Calculated properties

HSE06 on r²SCAN geometries predicts that an O atom (bonded to 2 In and 1 Ga; 3.13 Å from the defect) at an O vacancy holding one H (charge -1; as H on metal; the missing O was bonded to 2 In and 2 Zn; nearest metals Zn at 2.1 Å, In at 2.2 Å, In at 2.3 Å, Zn at 2.3 Å and Ga at 3.4 Å) in amorphous InGaZnO4 of low density (5.24 g/cm³) (remark: such values missed their lab check; a learned potential made the glass; it may ionize in a larger cell; metals trap two of the electrons, and in HSE06 such forms are almost never as stable as charge +1) has a quadrupole coupling C_Q of ¹⁷O of 4.97 MHz. r2SCAN meta-GGA predicts that an O atom (neighbours Zn at 1.97 Å (which has 3 O), Zn at 2.00 Å (4 O), Zn at 2.09 Å (4 O), In at 2.10 Å (5 O); 2.43 Å from the defect) at an O vacancy (charge 0; the missing O was bonded to 2 In and 2 Zn; nearest metals Zn at 1.7 Å, In at 2.0 Å, Zn at 2.3 Å, In at 2.5 Å and In at 3.2 Å) in amorphous mixed oxide of indium, gallium and zinc in the atomic proportions 3:1:2 (remark: such values missed their lab check; a learned potential made the glass; it may ionize in a larger cell; the sign means little, as η is near 1) has a quadrupole coupling C_Q of ¹⁷O of -2.41 MHz and a field-gradient asymmetry η of 0.98. LAK on r²SCAN geometries predicts that an O atom (bonded to 1 In, 1 Ga and 2 Zn; to 1 Ga and 2 Zn without the defect; 3.39 Å from the defect) at interstitial H (charge -1; as a hydroxyl; nearest metals Zn at 2.5 Å, Zn at 2.6 Å, Zn at 2.6 Å, In at 2.9 Å and In at 2.9 Å) in amorphous mixed oxide of indium, gallium and zinc in the atomic proportions 5:1:3 (remark: such values missed their lab check; a learned potential made the glass; metals trap two of the electrons, and in HSE06 such forms are almost never as stable as charge +1; includes a lasting rearrangement of the glass) has a quadrupole coupling C_Q of ¹⁷O of 2.40 MHz. r2SCAN meta-GGA predicts that an O atom (bonded to 1 In and 2 Ga; 1.89 Å from the defect) at interstitial H (charge +1; as a hydroxyl; nearest metals Ga at 2.4 Å, Zn at 2.6 Å, In at 2.6 Å, Ga at 3.1 Å and Ga at 3.5 Å) in amorphous mixed oxide of indium, gallium and zinc in the atomic proportions 1:1:4 (remark: such values missed their lab check; a learned potential made the glass) has a quadrupole coupling C_Q of ¹⁷O of 3.70 MHz and a field-gradient asymmetry η of 0.69. r2SCAN meta-GGA predicts that an O atom (bonded to 1 In, 1 Ga and 2 Zn; 2.82 Å from the defect) at an O vacancy holding two H (charge 0; as two H on metals; the missing O was bonded to 2 In and 2 Zn; nearest metals Zn at 1.8 Å, In at 2.2 Å, In at 2.4 Å, Zn at 3.0 Å and Ga at 3.4 Å) in amorphous mixed oxide of indium, gallium and zinc in the atomic proportions 1:1:2 (remark: such values missed their lab check; a learned potential made the glass) has a quadrupole coupling C_Q of ¹⁷O of -3.13 MHz and a field-gradient asymmetry η of 0.63. LAK on r²SCAN geometries predicts that an O atom (bonded to 1 Ga and 2 Zn; 3.10 Å from the defect) at interstitial H (charge -1; as H on metal; nearest metals Ga at 1.6 Å, Zn at 1.9 Å, Zn at 2.6 Å, Ga at 2.7 Å and Ga at 3.1 Å) in amorphous mixed oxide of indium, gallium and zinc in the atomic proportions 1:3:6 (remark: such values missed their lab check; a learned potential made the glass; usually not the lowest form at this charge) has a quadrupole coupling C_Q of ¹⁷O of 3.95 MHz. r2SCAN meta-GGA gives an O atom (bonded to 3 In; 3.66 Å from the defect) at interstitial H (charge -1; as H on metal; nearest metals In at 1.8 Å, In at 2.2 Å, Ga at 2.6 Å, In at 2.8 Å and In at 3.4 Å) in amorphous In-Ga-Zn oxide (In:Ga:Zn = 3:1:1) (remark: such values missed their lab check; a learned potential made the glass; usually not the lowest form at this charge; includes a lasting rearrangement of the glass) a quadrupole coupling C_Q of ¹⁷O of 4.47 MHz and a field-gradient asymmetry η of 0.41. r2SCAN meta-GGA predicts that an O atom (neighbours Ga at 1.83 Å (which has 4 O), Ga at 1.98 Å (4 O), In at 2.08 Å (6 O); 3.77 Å from the defect) at interstitial H (charge -1; as H on metal; nearest metals Ga at 1.8 Å, In at 1.9 Å, In at 2.7 Å, Ga at 2.9 Å and Ga at 3.4 Å) in amorphous In-Ga-O with In:Ga = 1:2 (remark: such values missed their lab check; a learned potential made the glass; usually not the lowest form at this charge) has a quadrupole coupling C_Q of ¹⁷O of 5.46 MHz and a field-gradient asymmetry η of 0.72. HSE06 on r²SCAN geometries gives an O atom (neighbours Ga at 1.79 Å (which has 4 O), Ga at 1.89 Å (3 O), Ga at 2.00 Å (5 O); 2.77 Å from the defect) at an O vacancy holding one H (charge +1; as H on metal; the missing O was bonded to 2 In and 2 Ga; nearest metals In at 2.2 Å, Ga at 2.4 Å, Ga at 2.4 Å, In at 2.8 Å and Ga at 3.4 Å) in amorphous In-Ga oxide (In:Ga = 1:1) (remark: such values missed their lab check; a learned potential made the glass) a quadrupole coupling C_Q of ¹⁷O of 6.21 MHz and a field-gradient asymmetry η of 0.64. HSE06 on r²SCAN geometries predicts that an O atom (neighbours Ga at 1.92 Å (which has 4 O), Zn at 1.96 Å (3 O), Zn at 2.00 Å (4 O), Zn at 2.13 Å (4 O); 2.62 Å from the defect) at an O vacancy holding one H (charge +1; as H on metal; the missing O was bonded to 2 In and 2 Zn; nearest metals In at 2.0 Å, Zn at 2.2 Å, In at 2.3 Å, Zn at 2.6 Å and In at 3.4 Å) in amorphous mixed oxide of indium, gallium and zinc in the atomic proportions 4:2:3 (remark: such values missed their lab check; a learned potential made the glass) has a quadrupole coupling C_Q of ¹⁷O of 1.84 MHz and a field-gradient asymmetry η of 0.65. r²SCAN with semicore states predicts that an O atom (bonded to 2 Ga and 2 Zn at 1.85 to 2.17 Å) in amorphous Ga-Zn oxide (Ga:Zn = 1:2) (defect-free, quenched sample 2) (remark: such values missed their lab check; a learned potential made the glass) has a quadrupole coupling C_Q of ¹⁷O of -2.76 MHz. LAK on r²SCAN geometries predicts that an O atom (bonded to 2 Ga and 1 Zn; 3.38 Å from the defect) at an O vacancy (charge +2; the missing O was bonded to 1 In, 1 Ga and 1 Zn; nearest metals Zn at 2.4 Å, In at 2.5 Å, Ga at 2.8 Å, Zn at 3.1 Å and Zn at 3.3 Å) in amorphous In-Ga-Zn oxide (In:Ga:Zn = 1:3:2) (remark: such values missed their lab check; a learned potential made the glass) has a quadrupole coupling C_Q of ¹⁷O of 3.76 MHz. LAK on r²SCAN geometries predicts that an O atom (bonded to 2 In and 1 Ga at 1.83 to 2.11 Å) in amorphous mixed oxide of indium, gallium and zinc in the atomic proportions 3:2:1 (pristine structure from quench run 1) (remark: such values missed their lab check; a learned potential made the glass; the sign means little, as η is near 1) has a quadrupole coupling C_Q of ¹⁷O of -3.95 MHz. r2SCAN meta-GGA gives an O atom (bonded to 1 In and 2 Zn; to 2 In and 2 Zn without the defect; 3.31 Å from the defect) at an O vacancy (charge +2; the missing O was bonded to 3 In; nearest metals In at 2.2 Å, In at 2.5 Å, Ga at 2.7 Å, Zn at 2.7 Å and Zn at 2.8 Å) in amorphous mixed oxide of indium, gallium and zinc in the atomic proportions 2:1:1 (remark: such values missed their lab check; a learned potential made the glass; includes a lasting rearrangement of the glass) a quadrupole coupling C_Q of ¹⁷O of 5.57 MHz and a field-gradient asymmetry η of 0.38. LAK on r²SCAN geometries predicts that an O atom (bonded to 1 In and 2 Zn at 1.84 to 2.09 Å) in amorphous mixed oxide of indium, gallium and zinc in the atomic proportions 2:1:3 (pristine structure from quench run 2) (remark: such values missed their lab check; a learned potential made the glass) has a quadrupole coupling C_Q of ¹⁷O of 5.17 MHz. r2SCAN meta-GGA gives an O atom (bonded to 4 In; 1.66 Å from the defect) at interstitial H (charge +1; as a hydroxyl; nearest metals Zn at 2.4 Å, In at 2.5 Å, Zn at 2.6 Å, In at 2.6 Å and In at 2.7 Å) in amorphous In-Zn-O with In:Zn = 1:1 (remark: such values missed their lab check; a learned potential made the glass; the sign means little, as η is near 1) a quadrupole coupling C_Q of ¹⁷O of 1.26 MHz and a field-gradient asymmetry η of 0.99.